Simulation summary

r²SCAN gives zinc-blende aluminum arsenide [F-43m] (remark: signs depend on the cell's orientation) an ions' part of the Pockels coefficient (r41) of 0.60 pm/V.
r²SCAN gives Sc3N2 [P-3m1] a highest phonon frequency of 564 cm-1, a mean phonon frequency of 343 cm-1, a Debye temperature of the mean phonon frequency of 658 K, a widest phonon gap of 39 cm-1, a zero point energy of 63.8 meV/atom and an isochoric specific heat at 298 K of 0.604 J/(g K).
r²SCAN predicts that calcium zinc fluoride (CaZn3F8) [Cm] has an electronic permittivity of 2.24, an ionic permittivity of 5.47, a refractive index of 1.50, a birefringence of 0.006, a reflectance below the gap of 0.040 and an electronic polarisability of 11.0 Å³ per formula unit.
r²SCAN gives Ni2B (dinickel boride) [I4/mcm] a rms displacement along one axis at 0 K (Ni) of 0.038 Å and a rms displacement along one axis at 0 K (B) of 0.060 Å.
r2SCAN+U and HSE06 predicts that magnesium nickel oxide (MgNi4O8) [R-3m] has an electronic permittivity of 6.67, an ionic permittivity of 3.41, a refractive index of 2.58, a birefringence of 0.868, a reflectance below the gap of 0.195 and an electronic polarisability of 20.9 Å³ per formula unit.
r²SCAN predicts that GaTiSbO6 [P42nm] (300 K) has a lattice thermal conductivity of 13 W/(m K), an isotopically pure lattice thermal conductivity of 13 W/(m K), a lattice thermal conductivity in 100 nm grains of 8.1 W/(m K), a lattice thermal diffusivity of 4.7 mm²/s, an isochoric heat capacity of 2.84 MJ/(m³ K) and a heat capacity weighted anharmonic linewidth percent of frequency of 1.7.
r2SCAN+rVV10 predicts that silver vanadium fluoride (Ag2VF8) [C2/m] (remark: has imaginary modes; without LO-TO splitting) has a highest zone-center phonon of 659 cm-1.
r2SCAN+rVV10 gives magnesium zirconium chloride (MgZrCl6) [P-31c] a mean phonon frequency (Mg) of 238 cm-1, a mean phonon frequency (Zr) of 175 cm-1 and a mean phonon frequency (Cl) of 179 cm-1.